Simulation summary

Calculations on ordered Ge0.5Si0.5O2 [P21/c, #14] with r²SCAN yield a lowest zone-center optical phonon frequency (negative if imaginary) of 178.9 1/cm, an average high-frequency dielectric constant of 4.291 and an isotropically averaged refractive index n(λ → ∞) of 2.071.